Simulation summary

Ti6C3O2 (C2/m); r²SCAN; D(E) averaged from about 0.4 eV below to about 0.4 eV above E_F: 0.370 states/eV per atom
YRh4CuGa2 (P4/mmm), Cd_Ga (14-fold site), substituted fraction x = 1/8; HSE; D(E) averaged from about 0.4 eV below to about 0.4 eV above E_F: 0.354 states/eV per atom
AgCu2MnSe4 (I-42m); r²SCAN; D(E) averaged from about 0.4 eV below to about 0.4 eV above E_F: 0.655 states/eV per atom; spin polarisation near the Fermi level: 27.61 %; max. atomic spin moment m_s: 3.710 Bohr magnetons
Ag7Al3 (Pm), Au_Ag (site 3 of 7), substituted fraction x = 1/28; HSE (remark: doubtful); D(E) averaged from about 0.4 eV below to about 0.4 eV above E_F: 0.214 states/eV per atom
ZrIrSn (P-62c), Pt_Ir (10-fold site), substituted fraction x = 1/12; SCAN+rVV10; D(E) averaged from about 0.4 eV below to about 0.4 eV above E_F: 0.325 states/eV per atom
Ca2Rh2SnSiN2 (P21/m); r²SCAN+D3(BJ); D(E) averaged from about 0.4 eV below to about 0.4 eV above E_F: 0.226 states/eV per atom
Ti4Ir3 (P-1), neutral Ir vacancy (site 2 of 3), 28-atom cell; HSE; D(E) averaged from about 0.4 eV below to about 0.4 eV above E_F: 0.472 states/eV per atom
AuAgIn (P3m1); r²SCAN (remark: doubtful); D(E) averaged from about 0.4 eV below to about 0.4 eV above E_F: 0.274 states/eV per atom